Calculated properties

According to DFT (r2SCAN), Mn$_2$USi$_2$ (I4/mmm, #139) has a magnetization M of 0.00 μB per atom.
According to DFT (r2SCAN), TiGeO$_4$ (F$\bar{4}$3m, #216) has a magnetization M of 0.00 μB per atom.
At the DFT (r2SCAN) level, AlFe$_3$Mn$_4$ (P4/mmm, #123) shows a magnetization M of 0.28 μB per atom.
According to DFT (r2SCAN), Cu$_4$TeS$_3$ (P3m1, #156) has a magnetization M of 0.00 μB per atom.
According to DFT (r2SCAN), V16PSe15 (Cm) has a magnetization M of 0.00 μB per atom.
According to r²SCAN+rVV10, Bi$_{16}$Al$_{31}$NiP$_{16}$ (C2, #5) (remark: the magnetic order is undecided) has a magnetization M of 0.02 μB per atom.
At the r²SCAN+rVV10 level, Pb15CrS48 (Cm) (remark: the magnetic order is undecided) shows a magnetization M of 0.06 μB per atom.
At the DFT (r2SCAN) level, LaLiSe2 (R-3m) shows a magnetization M of 0.00 μB per atom.
At the r²SCAN+D4 level, ZrH$_2$As$_2$O$_6$ (P$\bar{3}$m1, #164) shows a magnetization M of 0.00 μB per atom.
According to DFT (r2SCAN), NbNa$_2$RbO$_4$ (I$\bar{4}$2m, #121) has a magnetization M of 0.00 μB per atom.
According to r²SCANh, InSbTe$_3$ (P2$_1$/m, #11) has a magnetization M of 0.00 μB per atom.
At the DFT (r2SCAN) level, Rh$_5$Ta$_2$Ge (P4/mmm, #123) shows a magnetization M of 0.00 μB per atom.